DFT (r2SCAN) run on ordered LiZnAs0.25P0.75 (P-43m) finished: compression modulus = 68 GPa
DFT-PBE run on Y2NiPtSb2 (P-4m2) finished: compression modulus = 94 GPa